First-principles data

Formula	Space group	System	Method	Theoretical band gap [eV]
LaSb₂O₄Cl	P4/mmm	on the lattice of LuSb2O4Cl	LDA (VWN)	0.63